DFT results

Within r2SCAN, ZrMoMn₄ intermetallic (space group F4̄3m) is found to have a net spin moment of 0.00 Bohr magnetons per atom. Within r²SCAN+rVV10, Ag(BF₄)₂ (space group C2/m) is found to have a net spin moment of 0.09 Bohr magnetons per atom. Within r2SCAN, MoNi₁₄Ga intermetallic (space group P4/mmm) is found to have a net spin moment of 0.39 Bohr magnetons per atom. ZnNi₂O₃(O₂) (space group Pmmn) was studied in r²SCAN+U+rVV10, where its net spin moment equals 0.00 Bohr magnetons per atom. Within r²SCAN+U, Sr₂YGaCr₂O₇ (space group Ima2) is found to have a net spin moment of 0.00 Bohr magnetons per atom. Within r2SCAN, cesium calcium neptunium oxide (Cs₂Ca₂NpO₆) (space group C2/m) is found to have a net spin moment of 0.09 Bohr magnetons per atom. Within r²SCAN+rVV10, bismuth manganese selenide (Bi₂MnSe₄) (space group Fd3̄m) is found to have a net spin moment of 0.00 Bohr magnetons per atom. Within r²SCAN+U, strontium vanadium fluoride (SrVF₆) (space group P1̄) is found to have a net spin moment of 0.12 Bohr magnetons per atom. Sc₄Mg₅Zr₄ intermetallic (space group I4/m) was studied in r2SCAN, where its net spin moment equals 0.25 Bohr magnetons per atom. cesium indium plutonium oxide (Cs₂InPu₃O₁₂) (space group C2/m) was studied in r²SCAN+U, where its net spin moment equals 0.00 Bohr magnetons per atom. Li7UO6 (space group R3) was studied in r²SCAN+U, where its net spin moment equals 0.07 Bohr magnetons per atom. Within r²SCAN+rVV10, Gd₂Sc₂BI₅ (space group C2/m) is found to have a net spin moment of 0.00 Bohr magnetons per atom. CaNiPd intermetallic (space group Imma) was studied in r2SCAN, where its net spin moment equals 0.08 Bohr magnetons per atom. Within r2SCAN, NiRh5Ga4 (space group P4/mmm) is found to have a net spin moment of 0.17 Bohr magnetons per atom. Sc₄CoPd₂ intermetallic (space group R3̄m) was studied in r2SCAN, where its net spin moment equals 0.00 Bohr magnetons per atom. Within r²SCAN+U, copper manganese ruthenium oxide (CuMnRuO₆) (space group C2/c) is found to have a net spin moment of 0.00 Bohr magnetons per atom.